According to DFT (PBE), the (110) surface of LiCuO (I4/mmm) (6.0 Å film) has an IP of 4.01 eV.